First-principles data

Sc₃Se₄ in C2/m / r²SCAN / permittivity at 633 nm (ε1) 6.5 / permittivity at 633 nm (ε2) 0.96
Ni₇GaB₂ in I4/mmm / r²SCAN / permittivity at 633 nm (ε1) -5.7 / permittivity at 633 nm (ε2) 22
YRhGa₃Ge in I4mm / r²SCAN / permittivity at 633 nm (ε1) 2.2 / permittivity at 633 nm (ε2) 22
Au₃In₂Ga in C2/c / r²SCAN / permittivity at 633 nm (ε1) -30 / permittivity at 633 nm (ε2) 20
BiSb in P2/m / r²SCAN+rVV10 / permittivity at 633 nm (ε1) -7.3 / permittivity at 633 nm (ε2) 43
Ca₅Ag₂Al in I4/mcm / r²SCAN / permittivity at 633 nm (ε1) -11 / permittivity at 633 nm (ε2) 9.3
La3Rh2Cu2Ge4 in Immm / r²SCAN / permittivity at 633 nm (ε1) 2.7 / permittivity at 633 nm (ε2) 15
La₂RuIr₃Sb₄ in P4̄m2 / r²SCAN / permittivity at 633 nm (ε1) 5.5 / permittivity at 633 nm (ε2) 18
BaBi₅ in Immm / r²SCAN+rVV10 / permittivity at 633 nm (ε1) -13 / permittivity at 633 nm (ε2) 20
Hf₂NbRu₃ in P4/mmm / r²SCAN / permittivity at 633 nm (ε1) 12 / permittivity at 633 nm (ε2) 23
SrPdPtGa2 in P4/nmm / r²SCAN / permittivity at 633 nm (ε1) -11 / permittivity at 633 nm (ε2) 14
Mg2Ge in P-62m / r²SCAN / permittivity at 633 nm (ε1) 23 / permittivity at 633 nm (ε2) 28
ScPt₂Al in Pmmm / r²SCAN / permittivity at 633 nm (ε1) -4.8 / permittivity at 633 nm (ε2) 16
Ca₃Mg₂Al₇ in R3̄m / r²SCAN / permittivity at 633 nm (ε1) -6.1 / permittivity at 633 nm (ε2) 24
La2Ir2Cu in Immm / r²SCAN / permittivity at 633 nm (ε1) 5.2 / permittivity at 633 nm (ε2) 20
La₄Bi₂Te in I4̄2d / r²SCAN+rVV10 / permittivity at 633 nm (ε1) 2.8 / permittivity at 633 nm (ε2) 4.9
MgPd₃Al₉ in C2/m / r²SCAN / permittivity at 633 nm (ε1) -9.9 / permittivity at 633 nm (ε2) 34
barium monosilicide (BaSi) in Pnma / r²SCAN / permittivity at 633 nm (ε1) 6.3 / permittivity at 633 nm (ε2) 10
Sc₅Co₄Ni in P4/mmm / r²SCAN / permittivity at 633 nm (ε1) 5.0 / permittivity at 633 nm (ε2) 13
Sc₆IrP₂ in P6̄2m / r²SCAN / permittivity at 633 nm (ε1) -3.0 / permittivity at 633 nm (ε2) 13
Y₈GaGe₅ in I4̄ / r²SCAN / permittivity at 633 nm (ε1) 2.6 / permittivity at 633 nm (ε2) 15
Ca3Au3Si in C2/m / r²SCAN / permittivity at 633 nm (ε1) -4.1 / permittivity at 633 nm (ε2) 12
W5MoCr4 in P4/mmm / r²SCAN / permittivity at 633 nm (ε1) 5.1 / permittivity at 633 nm (ε2) 28
HfZrO in P3m1 / r²SCAN / permittivity at 633 nm (ε1) 3.6 / permittivity at 633 nm (ε2) 17
Hf₂NiSn in P2₁/m / r²SCAN / permittivity at 633 nm (ε1) -0.15 / permittivity at 633 nm (ε2) 13
lanthanum disilicide (LaSi₂) in C2/m / r²SCAN / permittivity at 633 nm (ε1) 3.3 / permittivity at 633 nm (ε2) 15
MgPdPt3 in P21/m / r²SCAN / permittivity at 633 nm (ε1) -8.3 / permittivity at 633 nm (ε2) 32
Y₄InGa₁₂ in Im3̄m / r²SCAN / permittivity at 633 nm (ε1) -15 / permittivity at 633 nm (ε2) 36
Ba₂RhZn₆ in P3̄m1 / r²SCAN / permittivity at 633 nm (ε1) -5.4 / permittivity at 633 nm (ε2) 13
Sr₂MgPd₂ in C2/m / r²SCAN / permittivity at 633 nm (ε1) -6.0 / permittivity at 633 nm (ε2) 11
BaPtBi₃ in Pmn2₁ / r²SCAN+rVV10 / permittivity at 633 nm (ε1) 0.36 / permittivity at 633 nm (ε2) 18
EuMg₂H₆ in P4/mmm / r²SCAN / permittivity at 633 nm (ε1) 4.4 / permittivity at 633 nm (ε2) 1.2